Calculated properties

Q: What does LAK on r²SCAN geometries give for an O atom (bonded to 1 In and 2 Ga; 2.94 Å from the defect) (the higher in coupling of 2 such) at interstitial H (charge -1; as H on metal; nearest metals Ga at 1.8 Å, In at 1.9 Å, Ga at 3.1 Å, Ga at 3.3 Å and Ga at 3.3 Å) in amorphous indium gallium zinc oxide with an atomic ratio of In:Ga:Zn = 1:3:2 (remark: such values missed their lab check; a learned potential made the glass; usually not the lowest form at this charge; includes a lasting rearrangement of the glass)?
A: The quadrupole coupling C_Q of ¹⁷O is 5.18 MHz.

Q: What does HSE06 on r²SCAN geometries give for an O atom (bonded to 1 In and 2 Ga; 2.95 Å from the defect) at interstitial H (charge -1; as a hydroxyl; nearest metals Ga at 2.3 Å, In at 2.8 Å, In at 2.8 Å, In at 2.9 Å and Ga at 2.9 Å) in amorphous indium gallium zinc oxide with an atomic ratio of In:Ga:Zn = 2:3:1 (remark: such values missed their lab check; a learned potential made the glass; metals trap two of the electrons, and in HSE06 such forms are almost never as stable as charge +1; includes a lasting rearrangement of the glass)?
A: The quadrupole coupling C_Q of ¹⁷O is 5.36 MHz.

Q: What does LAK on r²SCAN geometries give for an O atom (bonded to 2 In and 2 Zn; 3.88 Å from the defect) at an O vacancy holding one H (charge +1; as H on metal; the missing O was bonded to 1 In and 2 Zn; nearest metals Zn at 1.9 Å, In at 1.9 Å, Zn at 2.4 Å, In at 3.4 Å and In at 3.5 Å) in amorphous indium-zinc oxide (2:1 In:Zn) (remark: such values missed their lab check; a learned potential made the glass)?
A: The quadrupole coupling C_Q of ¹⁷O is -2.17 MHz.

Q: What does r2SCAN give for an O atom (bonded to 3 Ga; 3.50 Å from the defect) at interstitial H (charge -1; as a hydroxyl; nearest metals Ga at 2.5 Å, Ga at 2.6 Å, In at 2.8 Å, In at 3.0 Å and In at 3.1 Å) in amorphous indium-gallium oxide (1:2 In:Ga) (remark: such values missed their lab check; a learned potential made the glass; metals trap two of the electrons, and in HSE06 such forms are almost never as stable as charge +1; includes a lasting rearrangement of the glass)?
A: The quadrupole coupling C_Q of ¹⁷O is 5.77 MHz and the field-gradient asymmetry η is 0.65.

Task: estimate the LAK on r²SCAN geometries result for an O atom (bonded to 2 In and 1 Ga; 3.00 Å from the defect) at an O vacancy (charge +2; the missing O was bonded to 3 In and 1 Ga; nearest metals In at 2.3 Å, In at 2.4 Å, Ga at 2.4 Å, In at 2.5 Å and Ga at 3.7 Å) in amorphous indium gallium zinc oxide with an atomic ratio of In:Ga:Zn = 3:2:1 (remark: such values missed their lab check; a learned potential made the glass).
Answer: quadrupole coupling C_Q of ¹⁷O 4.81 MHz

Task: estimate the HSE06 on r²SCAN geometries result for an O atom (bonded to 3 In and 1 Zn; 3.10 Å from the defect) at interstitial H (charge -1; as a hydroxyl; nearest metals Zn at 2.6 Å, In at 2.6 Å, In at 2.7 Å, In at 2.8 Å and In at 2.8 Å) in amorphous indium-zinc oxide (5:1 In:Zn) (remark: such values missed their lab check; a learned potential made the glass; it may ionize in a larger cell; metals trap two of the electrons, and in HSE06 such forms are almost never as stable as charge +1; includes a lasting rearrangement of the glass).
Answer: quadrupole coupling C_Q of ¹⁷O 3.03 MHz

Task: estimate the LAK on r²SCAN geometries result for an O atom (neighbours Ga at 1.80 Å (which has 4 O), Zn at 1.88 Å (3 O), Zn at 1.93 Å (4 O); 2.96 Å from the defect) at an O vacancy holding one H (charge +1; as H on metal; the missing O was bonded to 2 Ga and 1 Zn; nearest metals Zn at 1.9 Å, Ga at 2.0 Å, Ga at 3.1 Å, Zn at 3.3 Å and Zn at 3.5 Å) in amorphous gallium-zinc oxide (1:1 Ga:Zn) (remark: such values missed their lab check; a learned potential made the glass).
Answer: quadrupole coupling C_Q of ¹⁷O 4.18 MHz and field-gradient asymmetry η 0.37

Task: estimate the HSE06 on r²SCAN geometries result for an O atom (bonded to 2 Ga and 1 Zn; to 2 Ga and 2 Zn without the defect; 2.79 Å from the defect) at an O vacancy holding two H (charge 0; as two H on metals; the missing O was bonded to 2 Ga and 1 Zn; nearest metals Ga at 1.8 Å, Zn at 2.0 Å, Ga at 2.8 Å, Zn at 3.2 Å and Zn at 3.3 Å) in amorphous gallium-zinc oxide (1:5 Ga:Zn) (remark: such values missed their lab check; a learned potential made the glass; includes a lasting rearrangement of the glass; the sign means little, as η is near 1).
Answer: quadrupole coupling C_Q of ¹⁷O -5.39 MHz

Task: estimate the r2SCAN result for an O atom (bonded to 1 In and 2 Zn; 3.22 Å from the defect) at interstitial H (charge -1; as H on metal; nearest metals In at 1.9 Å, In at 1.9 Å, Ga at 3.2 Å, Ga at 3.3 Å and Ga at 3.3 Å) in amorphous indium gallium zinc oxide with an atomic ratio of In:Ga:Zn = 3:1:1 (remark: such values missed their lab check; a learned potential made the glass; usually not the lowest form at this charge).
Answer: quadrupole coupling C_Q of ¹⁷O 5.01 MHz and field-gradient asymmetry η 0.22

Task: estimate the LAK on r²SCAN geometries result for an O atom (bonded to 1 In and 2 Ga; to 2 Ga and 1 Zn without the defect; 2.04 Å from the defect) at an O vacancy (charge +2; the missing O was bonded to 2 Ga and 2 Zn; nearest metals Ga at 2.1 Å, Zn at 2.2 Å, Zn at 2.3 Å, Ga at 2.4 Å and In at 3.4 Å) in amorphous InGaZnO4 (cooled at 3 K/ps) (remark: such values missed their lab check; a learned potential made the glass; the sign means little, as η is near 1).
Answer: quadrupole coupling C_Q of ¹⁷O 3.59 MHz

Q: What does HSE06 on r²SCAN geometries give for an O atom (bonded to 3 Ga; 3.56 Å from the defect) at interstitial H (charge -1; as H on metal; nearest metals Ga at 1.7 Å, Ga at 1.9 Å, Ga at 2.7 Å, Ga at 3.3 Å and Ga at 3.4 Å) in amorphous gallium-zinc oxide (5:1 Ga:Zn) (remark: such values missed their lab check; a learned potential made the glass; usually not the lowest form at this charge)?
A: The quadrupole coupling C_Q of ¹⁷O is 5.92 MHz.

Q: What does r2SCAN give for an O atom (bonded to 2 Ga and 2 Zn; to 2 Ga and 1 Zn without the defect; 3.66 Å from the defect) at an O vacancy holding one H (charge -1; as H on metal; the missing O was bonded to 1 In and 2 Ga; nearest metals Ga at 1.7 Å, Ga at 2.1 Å, Ga at 2.5 Å, In at 3.2 Å and In at 3.4 Å) in amorphous indium gallium zinc oxide with an atomic ratio of In:Ga:Zn = 1:2:1 (remark: such values missed their lab check; a learned potential made the glass; metals trap two of the electrons, and in HSE06 such forms are almost never as stable as charge +1; includes a lasting rearrangement of the glass)?
A: The quadrupole coupling C_Q of ¹⁷O is 2.45 MHz and the field-gradient asymmetry η is 0.66.